Relaxed structures from a DFT study of an adlayer of NH on Al-terminated Ni2Al3(10-11)

They can include metastable forms and reference structures, such as a clean host or a free molecule. Learned potentials proposed many of the starting structures, and made any amorphous part.

A slab (Al60H10N10Ni30), relaxed in rev-vdW-DF2 with the first 50 atoms held:
110
Lattice="11.7163 0 0 -5.5533 10.3166 0 0 0 25" pbc="T T F"
Al 5.361 1.13 6
Al 1.908 3.193 6
Al -1.546 5.256 6
Al 6.716 7.32 6
Al 3.262 9.383 6
Al 2.685 0.572 6.107
Al 8.154 1.882 6.054
Al -0.769 2.635 6.107
Al 4.7 3.946 6.054
Al 7.493 4.698 6.107
Al 1.246 6.009 6.054
Al 4.039 6.762 6.107
Al -2.208 8.072 6.054
Al 0.585 8.825 6.107
Al 6.055 10.136 6.054
Ni 9.837 0.777 7.418
Ni 6.383 2.841 7.418
Ni 2.929 4.904 7.418
Ni -0.524 6.967 7.418
Ni -3.978 9.031 7.418
Ni 7.162 0.221 7.528
Ni 3.708 2.284 7.528
Ni 0.254 4.348 7.528
Ni -3.2 6.411 7.528
Ni 5.063 8.474 7.528
Al 2.598 0.427 8.839
Al -0.856 2.49 8.839
Al 7.407 4.553 8.839
Al 3.953 6.617 8.839
Al 0.499 8.68 8.839
Al 5.391 1.179 8.892
Al 8.184 1.932 8.946
Al 1.937 3.243 8.892
Al 4.73 3.995 8.946
Al -1.517 5.306 8.892
Al 1.276 6.059 8.946
Al 6.746 7.369 8.892
Al -2.178 8.122 8.946
Al 3.292 9.433 8.892
Al 6.085 10.185 8.946
Ni 7.074 0.074 10.257
Ni 3.62 2.138 10.257
Ni 0.166 4.201 10.257
Ni -3.287 6.264 10.257
Ni 4.975 8.328 10.257
Ni 0.945 1.582 10.366
Ni 9.207 3.645 10.366
Ni 5.753 5.708 10.366
Ni 2.299 7.771 10.366
Ni -1.155 9.835 10.366
Al 8.12 1.81 11.644
Al 1.23 5.947 11.592
Al 2.619 0.498 11.67
Al 1.956 3.283 11.715
Al 4.684 3.816 11.673
Al 7.426 4.554 11.695
Al 6.796 7.424 11.694
Al -2.24 7.945 11.703
Al 3.302 9.507 11.735
Al 5.959 10.05 11.712
Al 5.427 1.215 11.791
Al -0.806 2.547 11.786
Al -1.492 5.324 11.835
Al 3.99 6.722 11.753
Al 0.541 8.75 11.806
Ni 3.034 4.944 13.025
Ni -3.931 9.149 13.021
Ni 5.665 5.565 13.064
Ni -0.423 7.004 13.093
Ni -1.343 9.677 13.149
Ni 9.888 0.858 13.214
Ni 0.842 1.414 13.152
Ni 9.114 3.41 13.174
Ni 6.487 2.93 13.349
Ni 2.227 7.584 13.384
Al 2.102 3.163 14.33
Al 1.096 5.659 14.273
Al 6.555 7.467 14.28
Al 3.791 9.154 14.318
Al 5.224 1.189 14.447
Al 7.897 1.262 14.386
Al 7.621 4.855 14.386
Al 2.65 0.642 14.459
Al 4.772 3.922 14.745
Al 3.901 6.396 14.674
Al 0.285 8.695 14.761
Al -0.727 2.813 14.862
Al -1.585 6.092 14.938
Al -2.66 8.484 15.04
N -2.169 4.262 15.134
Al 0.155 0.054 15.226
N 3.661 2.244 15.26
N 0.751 4.079 15.312
N 8.104 6.649 15.255
N 5.387 8.631 15.329
N 6.521 0.128 15.398
N -1.072 7.78 15.931
N -3.576 9.92 15.941
H 9.147 3.873 16.007
N 4.454 5.258 16.02
N -0.615 1.474 16.137
H 3.568 2.208 16.287
H 0.812 4.156 16.335
H 7.949 6.522 16.272
H 5.217 8.327 16.299
H 6.702 0.229 16.406
H -3.395 10.149 16.928
H 4.191 5.189 17.006
H -1.091 7.863 16.961
H -0.43 1.66 17.13

A slab (Al60H13N13Ni30), relaxed in rev-vdW-DF2 with the first 50 atoms held:
116
Lattice="11.7163 0 0 -5.5533 10.3166 0 0 0 25" pbc="T T F"
Al 5.361 1.13 6
Al 1.908 3.193 6
Al -1.546 5.256 6
Al 6.716 7.32 6
Al 3.262 9.383 6
Al 2.685 0.572 6.107
Al 8.154 1.882 6.054
Al -0.769 2.635 6.107
Al 4.7 3.946 6.054
Al 7.493 4.698 6.107
Al 1.246 6.009 6.054
Al 4.039 6.762 6.107
Al -2.208 8.072 6.054
Al 0.585 8.825 6.107
Al 6.055 10.136 6.054
Ni 9.837 0.777 7.418
Ni 6.383 2.841 7.418
Ni 2.929 4.904 7.418
Ni -0.524 6.967 7.418
Ni -3.978 9.031 7.418
Ni 7.162 0.221 7.528
Ni 3.708 2.284 7.528
Ni 0.254 4.348 7.528
Ni -3.2 6.411 7.528
Ni 5.063 8.474 7.528
Al 2.598 0.427 8.839
Al -0.856 2.49 8.839
Al 7.407 4.553 8.839
Al 3.953 6.617 8.839
Al 0.499 8.68 8.839
Al 5.391 1.179 8.892
Al 8.184 1.932 8.946
Al 1.937 3.243 8.892
Al 4.73 3.995 8.946
Al -1.517 5.306 8.892
Al 1.276 6.059 8.946
Al 6.746 7.369 8.892
Al -2.178 8.122 8.946
Al 3.292 9.433 8.892
Al 6.085 10.185 8.946
Ni 7.074 0.074 10.257
Ni 3.62 2.138 10.257
Ni 0.166 4.201 10.257
Ni -3.287 6.264 10.257
Ni 4.975 8.328 10.257
Ni 0.945 1.582 10.366
Ni 9.207 3.645 10.366
Ni 5.753 5.708 10.366
Ni 2.299 7.771 10.366
Ni -1.155 9.835 10.366
Al 0.419 8.513 11.546
Al 8.101 1.779 11.686
Al -0.812 2.543 11.733
Al 2.002 3.311 11.703
Al 4.718 3.826 11.652
Al 6.744 7.454 11.717
Al -2.36 7.979 11.679
Al 5.933 10.082 11.662
Al 2.602 0.504 11.764
Al 7.511 4.629 11.791
Al -1.485 5.37 11.831
Al 1.21 5.847 11.759
Al 4.021 6.694 11.772
Al 5.442 1.208 11.902
Al 3.252 9.46 11.857
Ni -1.22 9.664 12.878
Ni 5.742 5.54 13.034
Ni 2.179 7.598 13.037
Ni 0.832 1.476 13.086
Ni 9.195 3.457 13.145
Ni 9.851 0.927 13.16
Ni 6.546 2.96 13.234
Ni 3.073 5.016 13.177
Ni -4.072 9.208 13.204
Ni -0.596 7.081 13.374
Al 0.676 8.999 14.075
Al 2.212 3.082 14.285
Al 6.856 7.299 14.339
Al 4.666 3.698 14.453
Al -2.31 8.441 14.523
Al 7.758 1.242 14.553
Al 5.621 9.925 14.611
Al -1.84 5.423 14.704
Al 4.587 0.579 14.878
Al 3.227 8.509 14.93
Al 1.854 0.418 15.035
Al -0.224 2.561 14.998
N -1.791 3.576 15.042
Al 6.978 4.661 15.023
Al 1.407 5.807 14.977
Al 4.327 6.2 14.99
N 9.21 0.065 15.175
N 3.728 2.225 15.279
N 5.234 8.049 15.299
N 6.358 0.087 15.356
N 7.227 2.824 15.418
N 8.172 6.117 15.413
N -0.371 6.402 15.353
H 9.149 3.255 15.639
N 1.104 3.915 15.563
N 5.272 4.851 15.937
N -2.244 9.788 15.909
N 0.233 0.857 15.977
N 2.741 6.882 15.963
H 9.501 0.433 16.097
H 6.492 2.565 16.093
H -0.475 7.081 16.115
H 3.616 2.402 16.288
H 5.333 8.123 16.328
H 1.084 10.213 16.328
H 8.252 6.319 16.422
H 1.255 3.835 16.578
H 5.133 4.597 16.925
H -2.211 9.728 16.934
H 0.087 0.704 16.987
H 2.831 6.829 16.992

A slab (Al60H13N13Ni30), relaxed in rev-vdW-DF2 with the first 50 atoms held:
116
Lattice="11.7163 0 0 -5.5533 10.3166 0 0 0 25" pbc="T T F"
Al 5.361 1.13 6
Al 1.908 3.193 6
Al -1.546 5.256 6
Al 6.716 7.32 6
Al 3.262 9.383 6
Al 2.685 0.572 6.107
Al 8.154 1.882 6.054
Al -0.769 2.635 6.107
Al 4.7 3.946 6.054
Al 7.493 4.698 6.107
Al 1.246 6.009 6.054
Al 4.039 6.762 6.107
Al -2.208 8.072 6.054
Al 0.585 8.825 6.107
Al 6.055 10.136 6.054
Ni 9.837 0.777 7.418
Ni 6.383 2.841 7.418
Ni 2.929 4.904 7.418
Ni -0.524 6.967 7.418
Ni -3.978 9.031 7.418
Ni 7.162 0.221 7.528
Ni 3.708 2.284 7.528
Ni 0.254 4.348 7.528
Ni -3.2 6.411 7.528
Ni 5.063 8.474 7.528
Al 2.598 0.427 8.839
Al -0.856 2.49 8.839
Al 7.407 4.553 8.839
Al 3.953 6.617 8.839
Al 0.499 8.68 8.839
Al 5.391 1.179 8.892
Al 8.184 1.932 8.946
Al 1.937 3.243 8.892
Al 4.73 3.995 8.946
Al -1.517 5.306 8.892
Al 1.276 6.059 8.946
Al 6.746 7.369 8.892
Al -2.178 8.122 8.946
Al 3.292 9.433 8.892
Al 6.085 10.185 8.946
Ni 7.074 0.074 10.257
Ni 3.62 2.138 10.257
Ni 0.166 4.201 10.257
Ni -3.287 6.264 10.257
Ni 4.975 8.328 10.257
Ni 0.945 1.582 10.366
Ni 9.207 3.645 10.366
Ni 5.753 5.708 10.366
Ni 2.299 7.771 10.366
Ni -1.155 9.835 10.366
Al 3.989 6.591 11.638
Al 5.971 10.047 11.637
Al 5.442 1.231 11.716
Al 8.082 1.802 11.714
Al 4.597 3.856 11.685
Al 7.48 4.646 11.715
Al 1.129 5.887 11.723
Al 6.824 7.473 11.664
Al -2.215 7.981 11.699
Al 2.639 0.52 11.77
Al -0.868 2.567 11.848
Al 1.93 3.276 11.772
Al 0.53 8.742 11.844
Al 3.312 9.484 11.781
Al -1.503 5.352 11.85
Ni 2.302 7.531 12.894
Ni 0.75 1.371 13.033
Ni 5.748 5.624 13.018
Ni 6.399 3.04 13.081
Ni -3.887 9.153 13.142
Ni -1.238 9.744 13.08
Ni 9.034 3.494 13.174
Ni 2.958 4.936 13.262
Ni -0.49 7.072 13.345
Ni 9.766 0.771 13.417
Al 4.87 1.53 14.238
Al 4.12 6.751 14.339
Al 6.686 7.387 14.268
Al 1.914 3.068 14.368
Al 3.084 9.132 14.445
Al 6 9.803 14.46
Al 7.805 1.703 14.576
Al 4.91 4.162 14.628
Al -0.887 4.826 14.578
Al -2.363 7.953 14.636
Al 7.491 4.934 14.987
Al 1.505 6.867 15.029
Al 2.429 0.242 15.069
N 9.175 4.177 15.1
Al -0.436 1.876 15.182
N 4.908 8.323 15.193
Al 0.013 9.504 15.164
N 3.272 2.018 15.287
N -0.278 6.415 15.339
N 0.352 3.567 15.398
N 2.949 5.706 15.414
N 8.02 6.768 15.434
N 6.245 0.979 15.48
N 9.448 1.423 15.567
N 1.679 8.653 15.745
H 9.248 3.382 15.751
N 0.636 0.43 15.955
N 6.048 4.365 16.043
N -1.8 9.264 15.971
H -0.742 6.807 16.166
H 4.97 8.248 16.219
H 9.394 0.678 16.277
H 3.473 2.215 16.278
H 0.51 3.942 16.345
H 3.132 5.219 16.3
H 6.184 1.368 16.431
H 7.958 6.872 16.455
H 1.832 8.852 16.745
H 0.496 0.15 16.937
H -1.919 9.081 16.982
H 6.011 4.268 17.059

A slab (Al60H13N13Ni30), relaxed in rev-vdW-DF2 with the first 50 atoms held:
116
Lattice="11.7163 0 0 -5.5533 10.3166 0 0 0 25" pbc="T T F"
Al 5.361 1.13 6
Al 1.908 3.193 6
Al -1.546 5.256 6
Al 6.716 7.32 6
Al 3.262 9.383 6
Al 2.685 0.572 6.107
Al 8.154 1.882 6.054
Al -0.769 2.635 6.107
Al 4.7 3.946 6.054
Al 7.493 4.698 6.107
Al 1.246 6.009 6.054
Al 4.039 6.762 6.107
Al -2.208 8.072 6.054
Al 0.585 8.825 6.107
Al 6.055 10.136 6.054
Ni 9.837 0.777 7.418
Ni 6.383 2.841 7.418
Ni 2.929 4.904 7.418
Ni -0.524 6.967 7.418
Ni -3.978 9.031 7.418
Ni 7.162 0.221 7.528
Ni 3.708 2.284 7.528
Ni 0.254 4.348 7.528
Ni -3.2 6.411 7.528
Ni 5.063 8.474 7.528
Al 2.598 0.427 8.839
Al -0.856 2.49 8.839
Al 7.407 4.553 8.839
Al 3.953 6.617 8.839
Al 0.499 8.68 8.839
Al 5.391 1.179 8.892
Al 8.184 1.932 8.946
Al 1.937 3.243 8.892
Al 4.73 3.995 8.946
Al -1.517 5.306 8.892
Al 1.276 6.059 8.946
Al 6.746 7.369 8.892
Al -2.178 8.122 8.946
Al 3.292 9.433 8.892
Al 6.085 10.185 8.946
Ni 7.074 0.074 10.257
Ni 3.62 2.138 10.257
Ni 0.166 4.201 10.257
Ni -3.287 6.264 10.257
Ni 4.975 8.328 10.257
Ni 0.945 1.582 10.366
Ni 9.207 3.645 10.366
Ni 5.753 5.708 10.366
Ni 2.299 7.771 10.366
Ni -1.155 9.835 10.366
Al 6.825 7.471 11.628
Al 5.963 10.059 11.647
Al 5.451 1.247 11.691
Al 8.099 1.795 11.712
Al 4.614 3.886 11.671
Al 7.451 4.612 11.711
Al 1.128 5.872 11.719
Al -2.22 7.975 11.687
Al 2.654 0.523 11.758
Al 1.955 3.297 11.772
Al 4.022 6.664 11.759
Al 0.503 8.732 11.794
Al 3.293 9.483 11.809
Al -0.854 2.571 11.873
Al -1.512 5.341 11.861
Ni 2.217 7.546 12.862
Ni 0.804 1.385 13.034
Ni 5.732 5.605 13.017
Ni 6.428 2.985 13.118
Ni -3.873 9.153 13.111
Ni -1.234 9.731 13.076
Ni 9.036 3.488 13.183
Ni -0.509 7.09 13.321
Ni 9.82 0.707 13.444
Ni 2.995 5.047 13.362
Al 4.995 1.388 14.243
Al 6.733 7.394 14.189
Al 1.884 3.135 14.358
Al 4.772 3.851 14.503
Al 3.215 8.902 14.47
Al 6.047 9.772 14.469
Al 7.834 1.642 14.57
Al -1.019 4.794 14.61
Al -2.355 7.95 14.641
Al 7.342 4.941 14.894
Al 2.495 0.293 14.969
Al 4.5 6.298 15.024
Al 1.459 6.79 14.966
Al 0.079 9.392 15.147
Al -0.414 1.853 15.162
N 3.399 2.168 15.244
N 9.02 4.141 15.158
N -0.36 6.399 15.305
N 4.951 8.187 15.307
N 0.296 3.572 15.405
N 8.029 6.75 15.383
N 6.325 0.855 15.515
N 9.48 1.358 15.538
N 2.807 5.635 15.505
N 1.733 8.534 15.734
H 9.123 3.334 15.788
N 0.712 0.439 15.93
N 5.617 4.891 15.91
N -1.774 9.284 15.944
H 9.421 0.612 16.247
H -0.771 6.795 16.16
H 3.542 2.255 16.264
H 2.747 4.974 16.288
H 5.079 8.357 16.32
H 0.434 3.938 16.359
H 7.954 6.838 16.404
H 6.288 1.137 16.503
H 1.883 8.657 16.749
H 0.624 0.175 16.924
H 5.532 4.686 16.917
H -1.918 9.124 16.956

A slab (Al60H14N14Ni30), relaxed in rev-vdW-DF2 with the first 50 atoms held:
118
Lattice="11.7163 0 0 -5.5533 10.3166 0 0 0 25" pbc="T T F"
Al 5.361 1.13 6
Al 1.908 3.193 6
Al -1.546 5.256 6
Al 6.716 7.32 6
Al 3.262 9.383 6
Al 2.685 0.572 6.107
Al 8.154 1.882 6.054
Al -0.769 2.635 6.107
Al 4.7 3.946 6.054
Al 7.493 4.698 6.107
Al 1.246 6.009 6.054
Al 4.039 6.762 6.107
Al -2.208 8.072 6.054
Al 0.585 8.825 6.107
Al 6.055 10.136 6.054
Ni 9.837 0.777 7.418
Ni 6.383 2.841 7.418
Ni 2.929 4.904 7.418
Ni -0.524 6.967 7.418
Ni -3.978 9.031 7.418
Ni 7.162 0.221 7.528
Ni 3.708 2.284 7.528
Ni 0.254 4.348 7.528
Ni -3.2 6.411 7.528
Ni 5.063 8.474 7.528
Al 2.598 0.427 8.839
Al -0.856 2.49 8.839
Al 7.407 4.553 8.839
Al 3.953 6.617 8.839
Al 0.499 8.68 8.839
Al 5.391 1.179 8.892
Al 8.184 1.932 8.946
Al 1.937 3.243 8.892
Al 4.73 3.995 8.946
Al -1.517 5.306 8.892
Al 1.276 6.059 8.946
Al 6.746 7.369 8.892
Al -2.178 8.122 8.946
Al 3.292 9.433 8.892
Al 6.085 10.185 8.946
Ni 7.074 0.074 10.257
Ni 3.62 2.138 10.257
Ni 0.166 4.201 10.257
Ni -3.287 6.264 10.257
Ni 4.975 8.328 10.257
Ni 0.945 1.582 10.366
Ni 9.207 3.645 10.366
Ni 5.753 5.708 10.366
Ni 2.299 7.771 10.366
Ni -1.155 9.835 10.366
Al 0.485 8.678 11.583
Al 8.075 1.76 11.708
Al 1.996 3.302 11.735
Al 4.64 3.885 11.71
Al 7.422 4.561 11.689
Al 1.189 5.855 11.676
Al 6.772 7.491 11.691
Al -2.306 7.989 11.694
Al 3.323 9.499 11.745
Al 6.007 10.056 11.724
Al 2.662 0.51 11.792
Al -0.861 2.55 11.831
Al -1.521 5.315 11.79
Al 4.049 6.716 11.814
Al 5.394 1.184 11.851
Ni 2.144 7.617 12.892
Ni 0.851 1.493 13.044
Ni -0.474 7.013 13.021
Ni 6.387 2.948 13.135
Ni 8.99 3.435 13.136
Ni 5.823 5.642 13.074
Ni -1.165 9.603 13.073
Ni -3.861 9.235 13.191
Ni 3.053 5.088 13.308
Ni 9.989 0.703 13.368
Al 7.701 7.032 14.122
Al 1.708 3.394 14.311
Al 0.743 8.93 14.275
Al 3.302 9.043 14.338
Al -1.478 5.138 14.547
Al 7.843 1.49 14.559
Al 4.566 3.651 14.577
Al 4.703 0.865 14.799
Al 6.994 4.588 14.825
Al 1.19 6.447 14.756
Al 2.094 0.625 15.002
Al -0.499 2.114 15.013
Al 4.502 6.388 15.043
Al 5.821 9.618 14.967
N 8.741 4.072 15.086
N -4.42 8.554 15.057
N 6.062 2.146 15.184
Al -1.52 8.304 15.196
N 1.921 10.049 15.182
N 3.187 2.413 15.275
N 0.063 3.989 15.308
N -2.46 6.673 15.269
N 2.74 5.673 15.411
N 9.504 1.521 15.457
N 4.505 8.26 15.578
H 8.981 3.304 15.73
N 0.242 7.748 15.809
N 5.423 4.864 15.915
H -3.869 8.705 15.908
N 0.469 0.773 16.027
N -1.946 10.044 15.978
H 6.141 2.524 16.142
H 9.549 0.783 16.173
H 2.73 5.003 16.193
H -2.817 6.399 16.2
H 1.795 10.046 16.2
H 3.244 2.481 16.307
H 0.188 4.179 16.317
H 4.195 8.357 16.555
H 0.567 7.994 16.755
H 5.321 4.671 16.924
H -1.97 10.194 17
H 0.445 0.704 17.054

A slab (Al60H14N14Ni30), relaxed in rev-vdW-DF2 with the first 50 atoms held:
118
Lattice="11.7163 0 0 -5.5533 10.3166 0 0 0 25" pbc="T T F"
Al 5.361 1.13 6
Al 1.908 3.193 6
Al -1.546 5.256 6
Al 6.716 7.32 6
Al 3.262 9.383 6
Al 2.685 0.572 6.107
Al 8.154 1.882 6.054
Al -0.769 2.635 6.107
Al 4.7 3.946 6.054
Al 7.493 4.698 6.107
Al 1.246 6.009 6.054
Al 4.039 6.762 6.107
Al -2.208 8.072 6.054
Al 0.585 8.825 6.107
Al 6.055 10.136 6.054
Ni 9.837 0.777 7.418
Ni 6.383 2.841 7.418
Ni 2.929 4.904 7.418
Ni -0.524 6.967 7.418
Ni -3.978 9.031 7.418
Ni 7.162 0.221 7.528
Ni 3.708 2.284 7.528
Ni 0.254 4.348 7.528
Ni -3.2 6.411 7.528
Ni 5.063 8.474 7.528
Al 2.598 0.427 8.839
Al -0.856 2.49 8.839
Al 7.407 4.553 8.839
Al 3.953 6.617 8.839
Al 0.499 8.68 8.839
Al 5.391 1.179 8.892
Al 8.184 1.932 8.946
Al 1.937 3.243 8.892
Al 4.73 3.995 8.946
Al -1.517 5.306 8.892
Al 1.276 6.059 8.946
Al 6.746 7.369 8.892
Al -2.178 8.122 8.946
Al 3.292 9.433 8.892
Al 6.085 10.185 8.946
Ni 7.074 0.074 10.257
Ni 3.62 2.138 10.257
Ni 0.166 4.201 10.257
Ni -3.287 6.264 10.257
Ni 4.975 8.328 10.257
Ni 0.945 1.582 10.366
Ni 9.207 3.645 10.366
Ni 5.753 5.708 10.366
Ni 2.299 7.771 10.366
Ni -1.155 9.835 10.366
Al 7.405 4.577 11.62
Al 1.134 5.957 11.598
Al 2.602 0.426 11.68
Al 8.069 1.717 11.679
Al 4.614 3.857 11.685
Al -1.507 5.349 11.749
Al -2.259 7.952 11.707
Al 5.992 10.03 11.699
Al 5.375 1.209 11.786
Al -0.834 2.536 11.778
Al 1.948 3.328 11.775
Al 4.136 6.828 11.846
Al 0.536 8.759 11.827
Al 3.31 9.492 11.801
Al 6.803 7.36 11.878
Ni 9.007 3.439 12.919
Ni 2.995 5.148 12.947
Ni 0.905 1.471 13.004
Ni 6.413 2.908 13.023
Ni 2.204 7.546 13.039
Ni 5.732 5.46 13.137
Ni -1.316 9.643 13.111
Ni -3.89 9.135 13.172
Ni 9.887 0.876 13.318
Ni -0.407 6.979 13.336
Al -1.546 4.906 14.304
Al 1.007 5.33 14.334
Al 7.672 4.7 14.376
Al 3.41 9.111 14.431
Al 5.198 1.285 14.549
Al 2.804 3.435 14.467
Al 6.115 9.979 14.539
Al -2.376 7.623 14.66
Al 2.215 0.78 14.767
Al 7.882 1.978 14.839
Al 6.121 7.146 14.833
Al 0.858 8.739 14.855
N 3.858 0.026 14.972
Al -0.426 2.225 14.973
N -4.063 8.309 15.132
N 6.727 0.391 15.305
N -0.245 4.056 15.304
Al 5.415 4.244 15.326
N -2.829 5.86 15.262
Al 3.302 6.455 15.273
N 5.024 8.685 15.264
N 9.597 1.47 15.391
N -0.655 7.778 15.43
N 4.27 2.75 15.472
N 2.274 4.928 15.696
H -1.441 9.692 15.724
N 7.127 3.522 15.84
N 2.412 8.113 15.839
N 0.693 0.885 15.913
H -4.069 8.848 16.011
H 9.637 0.77 16.146
N 5.049 5.992 16.058
H -0.439 7.075 16.149
H 6.721 0.381 16.341
H -0.174 4.302 16.299
H -2.913 5.83 16.284
H 4.928 8.672 16.286
H 4.004 2.476 16.431
H 2.002 4.698 16.663
H 7.483 3.689 16.792
H 2.521 8.425 16.823
H 0.585 0.661 16.914
H 5.061 6.142 17.081

A slab (Al60H14N14Ni30), relaxed in rev-vdW-DF2 with the first 50 atoms held:
118
Lattice="11.7163 0 0 -5.5533 10.3166 0 0 0 25" pbc="T T F"
Al 5.361 1.13 6
Al 1.908 3.193 6
Al -1.546 5.256 6
Al 6.716 7.32 6
Al 3.262 9.383 6
Al 2.685 0.572 6.107
Al 8.154 1.882 6.054
Al -0.769 2.635 6.107
Al 4.7 3.946 6.054
Al 7.493 4.698 6.107
Al 1.246 6.009 6.054
Al 4.039 6.762 6.107
Al -2.208 8.072 6.054
Al 0.585 8.825 6.107
Al 6.055 10.136 6.054
Ni 9.837 0.777 7.418
Ni 6.383 2.841 7.418
Ni 2.929 4.904 7.418
Ni -0.524 6.967 7.418
Ni -3.978 9.031 7.418
Ni 7.162 0.221 7.528
Ni 3.708 2.284 7.528
Ni 0.254 4.348 7.528
Ni -3.2 6.411 7.528
Ni 5.063 8.474 7.528
Al 2.598 0.427 8.839
Al -0.856 2.49 8.839
Al 7.407 4.553 8.839
Al 3.953 6.617 8.839
Al 0.499 8.68 8.839
Al 5.391 1.179 8.892
Al 8.184 1.932 8.946
Al 1.937 3.243 8.892
Al 4.73 3.995 8.946
Al -1.517 5.306 8.892
Al 1.276 6.059 8.946
Al 6.746 7.369 8.892
Al -2.178 8.122 8.946
Al 3.292 9.433 8.892
Al 6.085 10.185 8.946
Ni 7.074 0.074 10.257
Ni 3.62 2.138 10.257
Ni 0.166 4.201 10.257
Ni -3.287 6.264 10.257
Ni 4.975 8.328 10.257
Ni 0.945 1.582 10.366
Ni 9.207 3.645 10.366
Ni 5.753 5.708 10.366
Ni 2.299 7.771 10.366
Ni -1.155 9.835 10.366
Al 8.038 1.785 11.627
Al 1.205 5.917 11.63
Al 1.992 3.337 11.701
Al 4.644 3.805 11.651
Al 3.994 6.729 11.721
Al 0.444 8.703 11.718
Al 3.323 9.511 11.747
Al 5.974 10.075 11.706
Al 2.621 0.38 11.765
Al -0.802 2.514 11.756
Al 7.54 4.727 11.796
Al 6.731 7.445 11.812
Al -2.299 7.901 11.777
Al -1.47 5.279 11.888
Al 5.373 1.155 12.007
Ni 5.632 5.508 12.919
Ni 0.973 1.473 12.996
Ni 6.507 3.034 13.018
Ni 9.113 3.381 12.999
Ni 2.135 7.668 13.008
Ni 3.084 5.073 13.12
Ni -1.306 9.571 13.136
Ni 9.827 0.947 13.223
Ni -0.404 6.935 13.194
Ni -4.058 9.087 13.38
Al 2.453 3.096 14.258
Al 1.091 5.471 14.401
Al 6.985 6.81 14.472
Al 3.098 9.385 14.473
Al 5.704 9.765 14.487
Al 4.286 6.688 14.688
Al 4.359 0.98 14.9
Al 7.135 1.664 14.889
Al -0.614 2.705 14.933
N 1.754 8.234 14.896
N 8.766 0.828 14.987
Al 5.512 4.095 15.017
Al 0.082 8.9 15.032
Al 1.55 0.695 15.099
Al 8.434 4.153 15.116
Al -2.521 8.768 15.109
N 0.977 3.71 15.243
N 2.769 5.743 15.2
N 4.035 2.85 15.337
Al -1.375 6.067 15.283
N 4.56 8.496 15.259
N 8.439 6.06 15.378
H 2.039 7.475 15.53
N 5.943 0.39 15.7
N 5.655 5.896 15.715
N -0.159 0.943 15.824
H 9.311 0.941 15.847
N 7.007 3.244 15.949
H 3.013 5.022 15.888
N -1.591 4.065 15.963
N 3.011 0.165 16.073
N -1.155 7.836 16.13
H 1.019 3.929 16.248
H 3.758 2.795 16.332
H 4.577 8.52 16.287
H 8.209 6.17 16.381
H 6.045 0.481 16.721
H 5.712 6.069 16.734
H -0.329 0.787 16.828
H 6.964 3.206 16.979
H -1.548 3.97 16.989
H 3.116 0.294 17.084
H -1.213 7.99 17.148

A slab (Al60H15N15Ni30), relaxed in rev-vdW-DF2 with the first 50 atoms held:
120
Lattice="11.7163 0 0 -5.5533 10.3166 0 0 0 25" pbc="T T F"
Al 5.361 1.13 6
Al 1.908 3.193 6
Al -1.546 5.256 6
Al 6.716 7.32 6
Al 3.262 9.383 6
Al 2.685 0.572 6.107
Al 8.154 1.882 6.054
Al -0.769 2.635 6.107
Al 4.7 3.946 6.054
Al 7.493 4.698 6.107
Al 1.246 6.009 6.054
Al 4.039 6.762 6.107
Al -2.208 8.072 6.054
Al 0.585 8.825 6.107
Al 6.055 10.136 6.054
Ni 9.837 0.777 7.418
Ni 6.383 2.841 7.418
Ni 2.929 4.904 7.418
Ni -0.524 6.967 7.418
Ni -3.978 9.031 7.418
Ni 7.162 0.221 7.528
Ni 3.708 2.284 7.528
Ni 0.254 4.348 7.528
Ni -3.2 6.411 7.528
Ni 5.063 8.474 7.528
Al 2.598 0.427 8.839
Al -0.856 2.49 8.839
Al 7.407 4.553 8.839
Al 3.953 6.617 8.839
Al 0.499 8.68 8.839
Al 5.391 1.179 8.892
Al 8.184 1.932 8.946
Al 1.937 3.243 8.892
Al 4.73 3.995 8.946
Al -1.517 5.306 8.892
Al 1.276 6.059 8.946
Al 6.746 7.369 8.892
Al -2.178 8.122 8.946
Al 3.292 9.433 8.892
Al 6.085 10.185 8.946
Ni 7.074 0.074 10.257
Ni 3.62 2.138 10.257
Ni 0.166 4.201 10.257
Ni -3.287 6.264 10.257
Ni 4.975 8.328 10.257
Ni 0.945 1.582 10.366
Ni 9.207 3.645 10.366
Ni 5.753 5.708 10.366
Ni 2.299 7.771 10.366
Ni -1.155 9.835 10.366
Al 8.073 1.735 11.593
Al 2.598 0.512 11.715
Al 4.533 3.895 11.693
Al 1.08 5.929 11.668
Al -2.247 7.907 11.74
Al 0.525 8.727 11.735
Al 5.931 9.995 11.686
Al 5.387 1.256 11.8
Al -0.836 2.479 11.762
Al 7.565 4.739 11.791
Al 4.098 6.817 11.816
Al 3.267 9.462 11.83
Al 6.797 7.402 11.866
Al 1.883 3.272 11.987
Al -1.477 5.252 12.061
Ni 6.472 3.05 12.891
Ni -1.264 9.739 12.879
Ni 0.771 1.303 13.025
Ni 9.049 3.298 12.983
Ni 2.94 5.208 12.981
Ni 5.722 5.506 13.006
Ni 2.146 7.572 13.049
Ni -3.886 9.215 13.092
Ni 9.772 0.828 13.308
Ni -0.389 7.059 13.313
Al 7.714 1.613 14.464
Al 4.652 1.183 14.606
Al 0.568 9.025 14.605
Al 3.26 9.157 14.562
Al 6.012 9.626 14.624
Al 7.324 6.591 14.715
Al -0.274 2.445 14.917
Al 2.938 3.968 14.936
Al 4.572 6.478 14.884
Al -2.292 8.974 14.899
Al 6.003 3.986 15.1
N 6.304 0.518 15.171
Al 8.862 3.975 15.199
N -4.097 8.416 15.162
Al 1.79 1.144 15.265
N -0.848 7.934 15.32
N 4.786 8.338 15.277
N 4.467 2.937 15.393
Al -0.962 5.792 15.411
N -2.869 5.823 15.525
N 1.55 2.963 15.638
Al 1.728 6.704 15.592
N 3.353 0.319 15.821
N -1.152 3.777 15.829
N 1.985 8.541 15.845
N 0.032 0.702 15.892
N 7.465 2.974 15.862
N 3.203 5.615 15.89
N 6.047 5.725 15.869
H 6.466 0.531 16.19
H -4.275 8.642 16.158
H -0.576 7.747 16.303
H 4.78 8.421 16.306
H 4.333 2.701 16.392
H -3.098 5.978 16.523
H 1.412 3.177 16.639
N 0.376 6.043 16.643
H 3.563 0.367 16.827
H -0.957 3.766 16.838
H 1.905 8.919 16.801
H -0.188 0.6 16.893
H 7.392 2.729 16.858
H 3.442 5.481 16.885
H 6.102 5.843 16.895
H 0.688 5.193 17.119
